Zr2CO in C2/c by r2SCAN → electron-phonon resistivity at 300 K 24.3 μΩ cm
SmRuGe in P4/nmm by r2SCAN → electron-phonon resistivity at 300 K 57.9 μΩ cm
BaMg3Hg2 in C2/m by r2SCAN → electron-phonon resistivity at 300 K 47.3 μΩ cm
TlNb6Se8 in P-3 by r2SCAN → electron-phonon resistivity at 300 K 267.8 μΩ cm
Ag2Au9In in C2/m by r2SCAN → electron-phonon resistivity at 300 K 6.8 μΩ cm
Zr2PS2 in R-3m by r2SCAN → electron-phonon resistivity at 300 K 103.7 μΩ cm
Y5Ge4 in Cmce by r2SCAN → electron-phonon resistivity at 300 K 109.8 μΩ cm
Sc3Rh2Ga9 in Immm by r2SCAN → electron-phonon resistivity at 300 K 42.8 μΩ cm
Li3Cu3Ga2 in R3m by r2SCAN → electron-phonon resistivity at 300 K 8.1 μΩ cm
MgRh6GeAs3 in P-6m2 by PBEsol → electron-phonon resistivity at 300 K 60.4 μΩ cm
Ca2Tb3Te6 in C2/m by r2SCAN → electron-phonon resistivity at 300 K 38.2 μΩ cm
ScNi2Ge in P63/mmc by PBEsol → electron-phonon resistivity at 300 K 14.8 μΩ cm